DFT results

r²SCAN + T-matrix and Boltzmann transport predicts that a calcium atom occupying a silicon lattice site in beta-Si3N4 (direction-averaged, q = -2, n_def = 1e20 cm⁻³, carrier-phonon scattering not included) (remark: this method missed its lab check on dopants that give free carriers; the defect's scattering is probably a little low; this method makes the pure crystal's conductivity far too high) has a Δ(1/κ) at room temperature of 13 m K/kW.